Computed values

According to ωB97M-V/SMD//B3LYP-D4, the second intermediate in the aqueous cleavage of the Si-Ge bond of Si(OH)2-Ge on an edge of a ten-atom cage cut from silicon and capped with H, as on a (100) face, with Si elsewhere (a cluster model of SiGe) by OH⁻ (3 further explicit waters, etchant at 1 mol/L, associative path; at this point: with the bond broken and a new group on the center) has a net atomic charge of the silicon centre from intrinsic atomic orbitals of 1.59 e and a charge of the departing Ge atom in the intrinsic atomic orbital basis of -0.50 e.

At the ωB97M-V/SMD//B3LYP-D4 level, the second intermediate in the aqueous cleavage of the Si-Si bond of Si(OH)3-Si(SiH3)(GeH3)2 (a cluster model of SiGe) by OH⁻ (3 further explicit waters, etchant at 1 mol/L, associative path; at this point: with the bond broken and a new group on the center) shows a net atomic charge of the silicon centre from intrinsic atomic orbitals of 1.93 e and a charge of the departing Si atom in the intrinsic atomic orbital basis of -0.42 e.

According to ωB97M-V/SMD//B3LYP-D4, the third transition state in the aqueous cleavage of the Si-Si bond of SiH3-SiH3 (a cluster model of silicon) by OH⁻ (2 further explicit waters, etchant at 1 mol/L, associative path; at this point: H transfer) has a net atomic charge of the silicon centre from intrinsic atomic orbitals of 1.01 e and a charge of the departing Si atom in the intrinsic atomic orbital basis of -0.03 e.

According to ωB97M-V/SMD//B3LYP-D4, the fifth transition state in the aqueous cleavage of the Si-N bond of SiF3-NHCH3 (a cluster model of SiCN) by H3PO4 (3 further explicit waters, etchant at 1 mol/L, associative path; at this point: Si-N breaks) has a net atomic charge of the silicon centre from intrinsic atomic orbitals of 2.02 e and a charge of the departing N atom in the intrinsic atomic orbital basis of -0.70 e.